Simulation summary

r2SCAN+rVV10 run on GeH4 on unpassivated amorphous InGaZnO4, coverage 0.86 per nm², intact (remark: one small patch, and a learned potential made the glass) finished: minimum H-Zn distance between adsorbate H and surface Zn = 1.85 angstrom, largest change in Ge-H bond length on adsorption = 0.061 angstrom